{"compound": "InGaZnO4 (amorphous, low density, 4.75 g/cm³)", "system": "O atom (neighbours Zn at 1.90 Å (which has 4 O), In at 2.07 Å (4 O), In at 2.08 Å (5 O); 2.93 Å from the defect) at interstitial H (charge -1; as H on metal; nearest metals In at 1.8 Å, Ga at 3.0 Å, Ga at 3.0 Å, In at 3.0 Å and Zn at 3.1 Å)", "method": "r²SCAN", "remark": "not checked against measurements; a learned potential made the glass; usually not the lowest form at this charge; without the cell's charged background, about 0.2 eV higher per unit of positive charge; with the core hole its sign may differ", "initial-state O 1s core-level shift (CLS) from the mean O binding energy in the defect-free film [eV]": -0.47, "initial-state chemical shift of the O 1s XPS binding energy from the same atom's defect-free value [eV]": -0.69}
{"compound": "amorphous In-Ga-Zn-O (In:Ga:Zn = 5:1:3)", "system": "O atom (bonded to 3 In and 1 Zn; 2.51 Å from the defect) at interstitial H (charge -1; as a hydroxyl; nearest metals Zn at 2.5 Å, Zn at 2.6 Å, Zn at 2.6 Å, In at 2.9 Å and In at 2.9 Å)", "method": "r²SCAN", "remark": "not checked against measurements; a learned potential made the glass; metals trap two of the electrons, and in HSE06 such forms are almost never as stable as charge +1; includes a lasting rearrangement of the glass; without the cell's charged background, about 0.2 eV higher per unit of positive charge; with the core hole its sign may differ", "initial-state O 1s core-level shift (CLS) from the mean O binding energy in the defect-free film [eV]": -0.27, "initial-state chemical shift of the O 1s XPS binding energy from the same atom's defect-free value [eV]": -0.05}
{"compound": "amorphous In-Ga mixed oxide with a molar In-to-Ga ratio of 3:1", "system": "O atom (bonded to 3 In; 3.26 Å from the defect) at an O vacancy holding one H (charge +1; as H on metal; the missing O was bonded to 1 In and 2 Ga; nearest metals Ga at 2.1 Å, In at 2.3 Å, Ga at 2.7 Å, Ga at 3.3 Å and In at 3.5 Å)", "method": "r²SCAN", "remark": "not checked against measurements; a learned potential made the glass; without the cell's charged background, about 0.2 eV higher per unit of positive charge; with the core hole its sign may differ", "initial-state O 1s core-level shift (CLS) from the mean O binding energy in the defect-free film [eV]": -0.04, "initial-state chemical shift of the O 1s XPS binding energy from the same atom's defect-free value [eV]": 0.16}
{"compound": "amorphous In-Ga-Zn-O (In:Ga:Zn = 2:1:1)", "system": "O atom (bonded to 2 Ga and 2 Zn; 3.52 Å from the defect) at interstitial H (charge +1; as a hydroxyl; nearest metals Ga at 2.3 Å, In at 2.4 Å, Ga at 2.5 Å, Ga at 2.8 Å and In at 3.0 Å)", "method": "r²SCAN", "remark": "not checked against measurements; a learned potential made the glass; without the cell's charged background, about 0.2 eV higher per unit of positive charge; with the core hole its sign may differ", "initial-state O 1s core-level shift (CLS) from the mean O binding energy in the defect-free film [eV]": 0.35, "initial-state chemical shift of the O 1s XPS binding energy from the same atom's defect-free value [eV]": -0.07}